First-principles data

RPBE run on Cl at the Σ7 (0001) twist grain boundary in hcp Ru, one solute atom per 1.33 nm² (remark: the same calculation in r2SCAN missed its lab check) finished: segregation energy from a substitutional site in bulk Ru (negative if bound) (most stable site) = -1.17 eV